First-principles data

compound & symmetry & theory & hydrostatic bulk modulus [GPa] \\
\hline
Nb5PbSe8 & C2/m, No. 12 & r2SCAN & 70.3 \\